r2SCAN+rVV10 with HSE06 band edges run on rhombohedral GeTe, Ge-site Co (remark: spin-orbit coupling matters here, and is left out; less sure for a partly filled d or f shell; a charge may not be stable; this method missed its lab check) finished: transition level above valence band (-1/-3) = 0.61 eV, transition level below conduction band (-1/-3) = 0.11 eV